Simulation summary

At the r²SCAN+rVV10 level, ferroelectric t-BaTiO$_3$(001) (P4mm) between (001)-oriented palladium plates with no voltage across them (16 cation planes thick, ending in TiO2 below and BaO above, fcc Pd strained to fit the film, abrupt single-domain model, polarized toward the top interface, planes counted from the interface that the polarization points away from) (remark: not checked against measurements) shows an out-of-plane polar displacement of cations relative to anions in cation layer 7 of 0.15 angstrom, an out-of-plane polar displacement of cations relative to anions in cation layer 8 of 0.13 angstrom, an out-of-plane polar displacement of cations relative to anions in cation layer 9 of 0.15 angstrom, an out-of-plane polar displacement of cations relative to anions in cation layer 10 of 0.13 angstrom, an out-of-plane polar displacement of cations relative to anions in cation layer 11 of 0.15 angstrom and an out-of-plane polar displacement of cations relative to anions in cation layer 12 of 0.13 angstrom.

At the rev-vdW-DF2 level, a 3-layer stack of H-MoTe2 in AbA BcB AbA stacking (sites labeled bottom to top, uppercase for anions, external vertical field D/ε0, upward taken as positive, frozen geometry, potential in the vacuum above minus that below, external linear potential removed) (remark: not checked against measurements) shows a potential step at an applied field of 2 V/nm of 3836.8 mV.